Within optB88-vdW//rev-vdW-DF2, the dissociation of SiH3I* into SiH3* and I* on the Si-terminated HfSi(210) surface (lattice parameters b < c < a) (remark: the same calculation in rev-vdW-DF2 missed its lab check; it probably has a faster way to split; no saddle was found on the path) is found to have a peak energy of the proposed reaction pathway with respect to the adsorbed reactant of 0.00 eV and a barrier along the proposed path, relative to the gas-phase reactant of -1.87 eV. the reaction Mo(CH2CHCH2)Cp(CO)2* → Mo(CH2CHCH2)Cp(CO)* + CO* on Mo(110) precovered with 11.4 H per nm² (1.75 nm² cell) was studied in RPBE//rev-vdW-DF2 (remark: an adsorbed state may be short-lived; the barrier may be far too high, as the top wasn't joined to the reactant; no saddle, as the path falls straight to the products), where its peak energy of the proposed reaction pathway with respect to the adsorbed reactant equals 0.57 eV. the reaction AlH3(N(CH3)3)* → AlH3* + N(CH3)3* on Al-terminated γ-TiAl(110) precovered with 6.6 I per nm² (1.37 nm² cell) was studied in optB88-vdW//rev-vdW-DF2 (remark: the same calculation in rev-vdW-DF2 missed its lab check on clean surfaces' barriers; the layer rearranges into a higher form than its reference, and a lower one may exist; it may split as it lands; the surface itself rearranges; may include a further rebuilding of the surface; no saddle, and the path may rise further), where its peak energy of the proposed reaction pathway with respect to the adsorbed reactant equals 1.02 eV. Within rev-vdW-DF2, the reaction Sc(cyclo[CCHCHCHCH])(Cp)* → Sc(Cp)* + cyclo[CCHCHCHCH]* on Sc/Si-terminated ScSi(010) (axes c < a < b) (remark: this method missed its lab check; a much lower path may exist; no saddle, and the path may rise further) is found to have a peak energy of the proposed reaction pathway with respect to the adsorbed reactant of 2.23 eV. Within optB88-vdW//rev-vdW-DF2, the elementary step HCO* → CO* + H* at the Hf/N-terminated (100) surface of HfN (remark: the same calculation in rev-vdW-DF2 missed its lab check; no saddle was found on the path) is found to have a peak energy of the proposed reaction pathway with respect to the adsorbed reactant of 0.82 eV. the reaction Al(CH3CH(CH2)CH3)2(EtCp)* → Al(CH3CH(CH2)CH3)(EtCp)* + CH3CH(CH2)CH3* on Al-terminated NiAl(100) was studied in rev-vdW-DF2 (remark: this method missed its lab check; a bond is so stretched that an adsorbate may be little more than its pieces; an adsorbate's ring lies on the surface, and has nearly left its metal; no saddle was found on the path), where its peak energy of the proposed reaction pathway with respect to the adsorbed reactant equals 0.07 eV. dissociation of adsorbed Ni(CH2CHCH2) into adsorbed Ni(CH2CCH2) and adsorbed H on Ni-terminated δ-Ni2Si(100), axes ordered b < a < c, at a SiCl precoverage of 8.6 nm⁻² (slab area 1.05 × 10⁻¹⁴ cm² per cell) was studied in rev-vdW-DF2 (remark: this method missed its lab check on clean surfaces' barriers; the layer rearranges into a lower form than its reference; the layer has a lower arrangement that the search missed; counts from the reactant's rearranged layer; the top may be too high, as its layer is in a higher form than the reactant's; a lower path may have been missed; no saddle, and the path may rise further), where its peak energy of the proposed reaction pathway with respect to the adsorbed reactant equals 2.93 eV. Within RPBE//rev-vdW-DF2, the reaction Sc(Me-amd)Cp2* → Sc(Me-amd)(Cp)* + (Cp)* on Al/Sc-terminated Al3Sc(111) (Me-amd: N,N'-dimethylacetamidinate) (remark: no saddle, as the path falls straight to the products; the reactant is unbound in this method, so this means little) is found to have a peak energy of the proposed reaction pathway with respect to the adsorbed reactant of 1.15 eV.